compound  space group  case  functional  remark  result
the aqueous cleavage of the Si-N bond of Si(NHSiH3)(NH2)2-NH2 (a cluster model of silicon nitride) by OH⁻  -  3 further explicit waters, etchant at 1 mol/L, associative path  r²SCAN-D4/SMD//B3LYP-D4  this method missed its lab check; ωB97M-V's Si-N barriers are far below those from measured etch rates  ΔG‡ at 25 °C (maximum rise in G from the reactants or any prior minimum) 58.4 kJ/mol; decadic logarithm of the Eyring–Polanyi rate per bond in s⁻¹ at 25 °C with etchant at 1 mol dm⁻³ 2.6
the gas-phase dissociative ionization e⁻ + Ta(NtBu)(OH)3 → Ta(NtBu)(OH)2 + OH⁺ + 2 e⁻  -  -  r²SCAN-D4//ωB97X-D3(BJ)  not checked against measurements  thermochemical threshold E<sub>th</sub>(0 K) 18.37 eV
orthorhombic Sc<sub>3</sub>RuC<sub>4</sub>  Immm  r2SCAN-relaxed structure, a < b < c  HSE06 + Boltzmann transport with a constant mean free path  the same calculation in r2SCAN missed its lab check; the lattice has imaginary phonons at 295 K in one or more functionals; the mean Hall coefficient's sign depends on the scattering that is assumed; so anisotropic that a polycrystal's value can lie far from the mean  low-field ordinary Hall constant at 295 K for a field applied along the a direction (positive if hole-like) -4.94 ×10⁻¹⁰ m³/C; weak-field ordinary Hall coefficient at 295 K with the magnetic field along the b axis 2.17 ×10⁻¹⁰ m³/C; low-field ordinary Hall coefficient R<sub>H</sub> at 295 K for B ∥ c 0.154 ×10⁻¹⁰ m³/C; directional mean of the ordinary Hall coefficient for ω<sub>cτ</sub> ≪ 1 at 295 K (R<sub>H</sub> < 0 for electrons) -0.869 ×10⁻¹⁰ m³/C
planar fault with fault vector ≈ [0.65 -0.65 0.5] obtained by relaxing the 1/2[1 -1 1](1 1 0) APB in CsCl-type OsAl  -  -  r2SCAN  not checked against measurements; it slid to another displacement vector as it relaxed  interfacial energy of the antiphase boundary 0.316 J m⁻²
5-layer stack of WSe2 in AbA BcB CaC BcB AbA stacking  -  stacking written from the bottom layer up, anion sites capitalized  rev-vdW-DF2  not checked against measurements  VB edge position relative to E<sub>vac</sub> on the upper side -5.013 eV; CBM energy referenced to the top-surface vacuum level -3.959 eV
gas-phase reaction TaF4(SH) → TaF4 + SH  -  -  ωB97M(2)//PBE0-D3(BJ)  not checked against measurements  BDE at 298 K 332.1 kJ/mol
amorphous InGaZnO<sub>4</sub> surface with an OH density of 6.9 nm⁻²  -  reaction O-H* + HfCl4 → O-HfCl3* + HCl, cell footprint 1.16 nm², gas pressure set to 10 Pa  transition-state theory on optB88-vdW//r²SCAN+rVV10  r2SCAN+rVV10 missed its lab check on sticking probabilities; includes a rearrangement of the surface; one patch of a glass that a learned potential made; the adsorbed molecule has a nearly broken bond; the slab has a lower form  E<sub>a</sub>(from adsorbed state, 250 °C) in the Arrhenius rate law 1.32 eV; log10(k/s⁻¹) from the adsorbed state at 250 °C 0.1
wurtzite Al<sub>0.67</sub>Sc<sub>0.33</sub>N(0001) film sandwiched between Hf-terminated HfN(111) electrodes under short-circuit conditions  -  8 cation monolayers, zigzag-chain minority-cation order, rs-HfN epitaxially strained to the film, abrupt interfaces, single-domain state, values for the interface that P points toward  r²SCAN+rVV10  not checked against measurements  d<sub>int</sub> (last cation plane of the film to first plane of the electrode) 2.33 Å; buckling Δz of the first electrode plane 0.03 Å; Bader charge per unit area of the electrode half nearer the interface 3.64 e/nm²; mean QTAIM charge of the outermost N atoms in the film -2.24 e; maximum vertical offset Δz of the film's N from its outermost cations (positive toward the electrode) -0.42 Å